[r²SCAN] Ca16NiSi7O32 (Cm, #8) (remark: the magnetic order is undecided): largest atomic moment = 1.99 μB, magnetisation = 0.06 T, lead of parallel spins over the best other order = 0.0 meV per magnetic atom
[r²SCAN] SrPdAl (Pbcm, #57), (100)-oriented surface: surface energy = 0.49 J/m2
[r²SCAN] SrCaN (R3m, #160), (10-17)-oriented surface: surface energy = 0.49 J/m2
[HSE] ZnAlSbTe (Pmn21): volume = 29.2 Å³/atom